* nitrided SiO2 on Si(001), Si dangling bond (backed by three Si, a model of the Pb1 centre) with added F near the interface, in the silicon, 0.6 Å away from interface 2: r²SCAN (remark: one site in one model; shallow levels aren't counted; a lower structure may be missing) stable charge across the gap of Si 0.00 e